Simulation summary

Ag_3 on TiN(111) with the next N plane completely substituted by O, lowest flat-lying form by r2SCAN+rVV10 (remark: an idealized termination) -> minimum Ag-Ag interatomic distance in the cluster 2.68 Å, nearest-neighbor distance to a surface O atom 2.53 Å, net Bader charge of the cluster 0.87 e, total Hirshfeld spin moment of the cluster 0.0 μB, adhesion energy relative to the free cluster frozen in its supported geometry (positive = bound) 2.53 eV
Ag_2 on Si(111) terminated with 1 ML CH<sub>3</sub>, counted as one CH<sub>3</sub> per top Si atom, lowest flat-lying form by r2SCAN+rVV10 (remark: the flat form may be barely stable, or a saddle) -> minimum Ag-Ag interatomic distance in the cluster 2.54 Å, nearest-neighbor distance to a surface H atom 2.71 Å, net Bader charge of the cluster 0.04 e, total Hirshfeld spin moment of the cluster 0.0 μB, adhesion energy relative to the free cluster frozen in its supported geometry (positive = bound) 0.36 eV
a 3-atom Ag cluster on Ir(111), lowest flat-lying form by r2SCAN+rVV10 -> minimum Ag-Ag interatomic distance in the cluster 2.83 Å, nearest-neighbor distance to a surface Ir atom 2.74 Å, net Bader charge of the cluster 0.47 e, total Hirshfeld spin moment of the cluster 0.0 μB, adhesion energy relative to the free cluster frozen in its supported geometry (positive = bound) 6.55 eV
adsorbed silver cluster of 5 atoms on clean InP(110), lowest flat-lying form by r2SCAN+rVV10 (remark: may include a change of the surface itself; the flat form isn't level) -> minimum Ag-Ag interatomic distance in the cluster 2.68 Å, nearest-neighbor distance to a surface P atom 2.41 Å, net Bader charge of the cluster 0.22 e, total Hirshfeld spin moment of the cluster 0.0 μB, adhesion energy relative to the free cluster frozen in its supported geometry (positive = bound) 5.38 eV
Ag_5 cluster adsorbed on Cu(111), lowest heaped or upright form by r2SCAN+rVV10 -> minimum Ag-Ag interatomic distance in the cluster 2.76 Å, nearest-neighbor distance to a surface Cu atom 2.56 Å, net Bader charge of the cluster -0.05 e, total Hirshfeld spin moment of the cluster 0.0 μB, adhesion energy relative to the free cluster frozen in its supported geometry (positive = bound) 7.78 eV
a 6-atom Ag cluster on bare WC(0001), ending in W, lowest flat-lying form by r2SCAN+rVV10 -> minimum Ag-Ag interatomic distance in the cluster 2.82 Å, nearest-neighbor distance to a surface W atom 2.74 Å, net Bader charge of the cluster -1.37 e, total Hirshfeld spin moment of the cluster 0.0 μB, adhesion energy relative to the free cluster frozen in its supported geometry (positive = bound) 10.31 eV